Simulation summary

Within B3LYP-D4/C-PCM with no outer waters, aqueous [TeO(C3H2O4)(OH)4]²⁻ (octahedral, singlet, ligand bound by 1 carboxyl O; ligand, in any protonation state: malonate) is found to have a bond length from Te to the ligand's carboxyl O of 2.152 Å, a bond length from Te to oxo of 1.846 Å, a shortest bond length from Te to hydroxide of 1.969 Å and a longest bond length from Te to hydroxide of 2.006 Å.